Simulation summary

| Compound | System | Theory | Mean Bader charge of Nd [e] | Mean Bader charge of Hf [e] | Mean Bader charge of O [e] |
|---|---|---|---|---|---|
| Nd-doped monoclinic HfO2 (P21/c) with Nd on 6.25% of cation sites and charge-compensating vacancies on 1.56% of O sites | clamped to the polar phase's (001) plane at -2% biaxial strain, in its own lowest orientation, one quasi-random Hf30Nd2O63 cell | r²SCAN+rVV10 | 2.19 | 2.71 | -1.36 |